Calculated properties

With RPBE//rev-vdW-DF2, we obtain for the reaction CH3OH* → CH3O* + H* on Rh(211) an Ea from the adsorbed reactant of 0.71 eV and an apparent activation barrier, referenced to the gas-phase reactant of 0.51 eV.

With RPBE//rev-vdW-DF2, we obtain for the reaction N2H4* → 2 NH2* on Mo(110) precovered with 1.1 PhEt per nm² (1.75 nm² cell, PhEt: ethylbenzene) an Ea from the adsorbed reactant of 0.31 eV and a reverse activation energy relative to the separately adsorbed products of 2.96 eV.

Calculations on dissociation of adsorbed CHCCHC into CHCCC* and H* on Al-terminated θ-CuAl₂(001) with r²SCAN+rVV10//rev-vdW-DF2 (remark: the same calculation in rev-vdW-DF2 missed its lab check; the surface itself rearranges) yield an Ea from the adsorbed reactant of 1.14 eV.

Calculations on the reaction Al(CH3CH(CH2)CH3)(EtCp)* → Al(CH3CH(CH2)CH3)* + (EtCp)* on Al/Ir-terminated IrAl(110) with optB88-vdW//rev-vdW-DF2 (remark: the same calculation in rev-vdW-DF2 missed its lab check) yield an Ea from the adsorbed reactant of 0.20 eV.

Calculations on the reaction SiBr2Cl* → SiBrCl* + Br* on Si-terminated hexagonal MoSi2(10-11) with optB88-vdW//rev-vdW-DF2 (remark: the same calculation in rev-vdW-DF2 missed its lab check; the surface itself rearranges) yield an Ea from the adsorbed reactant of 0.14 eV.

With optB88-vdW//rev-vdW-DF2, we obtain for the reaction cyclo[CH2CH2CH2CH2CH2]* → cyclo[CH2CH2CH2CH2CH]* + H* on Al/Co-terminated CoAl(110) (remark: the same calculation in rev-vdW-DF2 missed its lab check) an Ea from the adsorbed reactant of 0.74 eV and an apparent activation barrier, referenced to the gas-phase reactant of 0.16 eV.

Calculations on the dissociation of adsorbed CH₃CH(CH₃)CH₃ into adsorbed CH₃C(CH₃)CH₃ and H on Ru(101̄5) with optB88-vdW//rev-vdW-DF2 (remark: the same calculation in rev-vdW-DF2 missed its lab check) yield an Ea from the adsorbed reactant of 0.51 eV and an apparent activation barrier, referenced to the gas-phase reactant of -0.25 eV.

Calculations on the reaction Ni(CH2CCH2)* → Ni* + CH2CCH2* on Ni-terminated δ-Ni2Si(100) (axes b < a < c) with optB88-vdW//rev-vdW-DF2 (remark: the same calculation in rev-vdW-DF2 missed its lab check) yield an Ea from the adsorbed reactant of 0.36 eV.

Calculations on the reaction Ni(tmeda)(CH3)Cl* → Ni(tmeda)Cl* + CH3* on Al/Ni-terminated NiAl(110) (tmeda: tetramethylethylenediamine) with r²SCAN+rVV10//rev-vdW-DF2 (remark: the same calculation in rev-vdW-DF2 missed its lab check; a bond is so stretched that an adsorbate may be little more than its pieces; the saddle has no imaginary mode on a rigid slab) yield an Ea from the adsorbed reactant of 0.17 eV.

With rev-vdW-DF2, we obtain for *SiBrI₃ → *SiI₃ + *Br on NbSi₂(101̄2) (Si-terminated) (remark: this method missed its lab check; the path may rise further; it probably has a faster way to split; only an estimate, as no saddle converged; further bonds break past the saddle) an Ea from the adsorbed reactant of 0.19 eV and an apparent activation barrier, referenced to the gas-phase reactant of -0.70 eV.

With rev-vdW-DF2, we obtain for the surface reaction W(N(CH₃)₂)_ads → W_ads + N(CH₃)₂_ads on W(110) (remark: this method missed its lab check) an Ea from the adsorbed reactant of 0.60 eV.

With RPBE//rev-vdW-DF2, we obtain for the reaction NH3* → NH2* + H* on Co(0001) an Ea from the adsorbed reactant of 1.34 eV and an apparent activation barrier, referenced to the gas-phase reactant of 0.93 eV.

Calculations on the elementary step SiBrCl* → SiCl* + Br* on the Si-terminated (210) surface of TiSi (cell with b < c < a) with r²SCAN+rVV10//rev-vdW-DF2 (remark: the same calculation in rev-vdW-DF2 missed its lab check) yield an Ea from the adsorbed reactant of 0.19 eV.

With r²SCAN+rVV10//rev-vdW-DF2, we obtain for the reaction CH2NH* → CH2* + NH* on N/Ti-terminated TiN(100) (remark: the same calculation in rev-vdW-DF2 missed its lab check; the barrier may be too low, as DFT didn't follow the whole path) an Ea from the adsorbed reactant of 1.59 eV and an apparent activation barrier, referenced to the gas-phase reactant of 0.45 eV.

Calculations on the reaction Al(Me-amd)* → Al* + Me-amd* on Al/Sc-terminated Al3Sc(111) (Me-amd: N,N'-dimethylacetamidinate) with RPBE//rev-vdW-DF2 yield an Ea from the adsorbed reactant of 0.81 eV.

With RPBE//rev-vdW-DF2, we obtain for the reaction SiH4* → SiH3* + H* on Si-terminated CoSi2(111) precovered with 3.6 CO per nm² (1.12 nm² cell) (remark: the reactant is unbound in this method, so this means little) an Ea from the adsorbed reactant of 0.80 eV.

Calculations on dissociation of adsorbed N(CH₃)₂ into CH₃NCH₂* and H* on Si-terminated t-WSi₂(112) (tetragonal) with RPBE//rev-vdW-DF2 yield an Ea from the adsorbed reactant of 1.34 eV.

With RPBE//rev-vdW-DF2, we obtain for the reaction CH3C(N)NC(CH)O* → CH3C(N)N* + CHCO* on Cu(111) an Ea from the adsorbed reactant of 1.00 eV.

With r²SCAN+rVV10//rev-vdW-DF2, we obtain for HCHO* ⟶ HCO* + H* at the Si-terminated (011) facet of PtSi (lattice constants b < a < c) (remark: the same calculation in rev-vdW-DF2 missed its lab check) an Ea from the adsorbed reactant of 1.48 eV and an apparent activation barrier, referenced to the gas-phase reactant of -0.87 eV.

With RPBE//rev-vdW-DF2, we obtain for the reaction SiICH3* → CH3* + SiI* on Si-terminated TaSi2(10-12) (remark: the surface itself rearranges) an Ea from the adsorbed reactant of 1.01 eV.

Calculations on the reaction Al(CH3)Cl2* → Al(CH3)Cl* + Cl* on Al-terminated Al3Ti(110) with optB88-vdW//rev-vdW-DF2 (remark: the same calculation in rev-vdW-DF2 missed its lab check) yield an Ea from the adsorbed reactant of 0.23 eV and an apparent activation barrier, referenced to the gas-phase reactant of -1.52 eV.

With r²SCAN+rVV10//rev-vdW-DF2, we obtain for the dissociation of adsorbed Ru(PF₃)₃ into adsorbed Ru(PF₃)₂ and PF₃ on the Al-terminated RuAl(100) surface (remark: the same calculation in rev-vdW-DF2 missed its lab check; the barrier may be too low, as DFT didn't follow the whole path) an Ea from the adsorbed reactant of 1.58 eV.

Calculations on the decomposition of chemisorbed or physisorbed AlH(CH₃)Cl to surface-bound Al(CH₃)Cl and H on Al/Rh-terminated RhAl(110) with r²SCAN+rVV10//rev-vdW-DF2 (remark: the same calculation in rev-vdW-DF2 missed its lab check; the top lies below the separated reactants or products) yield an Ea from the adsorbed reactant of 0.05 eV and an apparent activation barrier, referenced to the gas-phase reactant of -2.93 eV.

With optB88-vdW//rev-vdW-DF2, we obtain for the decomposition of chemisorbed or physisorbed CH₃O to surface-bound CH₃ and O on Si/Ti-terminated Ti₅Si₃(0001) (remark: the same calculation in rev-vdW-DF2 missed its lab check; the program warned about an electronic state) an Ea from the adsorbed reactant of 0.90 eV.

With r²SCAN+rVV10//rev-vdW-DF2, we obtain for the reaction SiClF2* → SiClF* + F* on Ni/Si-terminated NiSi(010) (axes b < a < c) (remark: the same calculation in rev-vdW-DF2 missed its lab check) an Ea from the adsorbed reactant of 0.47 eV.

Calculations on the reaction Ta(N(CH3)2)(NH3)* → Ta(HN(CH3)2)(NH2)* on N-terminated ε-TaN(10-11) with rev-vdW-DF2 (remark: this method missed its lab check) yield an Ea from the adsorbed reactant of 0.87 eV.

With optB88-vdW//rev-vdW-DF2, we obtain for the reaction Mo((CH3)3CN)2(N(CH3)2)2* → Mo((CH3)3CN)2(N(CH3)2)* + N(CH3)2* on Si-terminated Mo3Si(110) (remark: the same calculation in rev-vdW-DF2 missed its lab check; the barrier may be far too high, as the path may not begin at the reactant's lowest pose) an Ea from the adsorbed reactant of 0.66 eV and an apparent activation barrier, referenced to the gas-phase reactant of -2.53 eV.

With r²SCAN+rVV10//rev-vdW-DF2, we obtain for the reaction Zr(cyclo[CCHCHCHCH])(N(CH3)2)3* → Zr(N(CH3)2)3* + cyclo[CCHCHCHCH]* on Si-terminated ZrSi2(021) (axes c < a < b) (remark: the same calculation in rev-vdW-DF2 missed its lab check) an Ea from the adsorbed reactant of 1.31 eV.